Simulation summary

Mg<sub>4</sub>ZnTe<sub>5</sub> [R-3m]; HSE06; calculated lowest direct bandgap 0.905 eV
Sr<sub>3</sub>MoO<sub>6</sub> [P2<sub>1</sub>/c], biaxially strained by +2% in the (100) plane, cell otherwise fixed; HSE06; calculated band-gap energy 3.62 eV